| formula | space group | method | D_calc [g cm⁻³] |
|---|---|---|---|
| Cs2(ClO4)I | I-42m | r2SCAN | 3.63 |